1. hcp Cd: DFT (r2SCAN) lattice constant a 2.984 Å, lattice constant c 5.728 Å [lab value: a = 2.979, c = 5.617 Å (hexagonal close-packed)]
2. Sn3Ge8Si3 [Cm], Al substituting for Ge (site 5 of 8), 1 in 16: DFT (r2SCAN) density of states within about 0.4 eV of the Fermi level 0.124 states/eV per atom
3. SrPd2Bi2 [P-1], neutral Sr vacancy, 30-atom cell, from the pure elements: PET-OMAD-S (machine-learned potential) formation energy 3.04 eV
4. Zn₂AuZr [F4̄3m, cubic], (110) surface, 4.5 Å film: hybrid DFT (HSE06) computed band gap 0.00 eV